Computed values

1. a-HfO2 (6.7 OH/nm²), HfI4 adsorbed on a full inhibitor layer of (dimethylamino)trimethylsilane (bound by SiMe3(NMe2) + H* → SiC3H9* + C2H7N; 2.5 per nm²), 1.19 nm² supercell: transition-state theory on ωB97M-V//r²SCAN+rVV10 (remark: not checked against measurements; one patch of a glass that a learned potential made; with estimated vibrations) Arrhenius activation energy E_a,des for desorption of the intact molecule, T = 250 °C 1.50 eV, log10(k_des/s⁻¹) for molecular desorption at 150 °C 0.7, log10(k_des/s⁻¹) for molecular desorption at 250 °C 4.1, log10(k_des/s⁻¹) for molecular desorption at 350 °C 6.4
2. pristine (100) surface of TiN, reaction RuO4 → RuO3* + O* at a full inhibitor layer of acetic acid (bound by AcOH → C2H3O2* + ½ H2; 5.6 per nm²), less one molecule per cell,, 1.78 nm² supercell: rev-vdW-DF2//r²SCAN+rVV10 (remark: not checked against measurements; an unconfirmed saddle; its electronic state is in doubt) ΔE‡ relative to the separated reactants -3.59 eV, activation barrier relative to the adsorbed state 0.70 eV, transition-state destabilization by the inhibitor (positive if raised), inhibited minus uninhibited surface at their respective best sites 2.03 eV
3. clean tungsten (110) surface, Mo(CO)6 adsorbed on a full inhibitor layer of trimethoxy(phenyl)silane (bound by SiPh(OMe)3 → SiC9H13O3* + ½ H2; 1.3 per nm²), 1.48 nm² supercell: transition-state theory on r²SCAN+rVV10 (remark: not checked against measurements; with estimated vibrations) base-10 logarithm of the Arrhenius A factor for non-dissociative desorption in s⁻¹ at 250 °C 19.5
4. clean ruthenium (0001) surface, tris(acetylacetonato)ruthenium adsorbed on a full inhibitor layer of acetic acid (bound by AcOH → C2H3O2* + ½ H2; 7.6 per nm²), 1.57 nm² supercell: transition-state theory on optB88-vdW//r²SCAN+rVV10 (remark: not checked against measurements; with estimated vibrations) log10(k_des/s⁻¹) for molecular desorption at 150 °C 10.5, log10(k_des/s⁻¹) for molecular desorption at 250 °C 12.3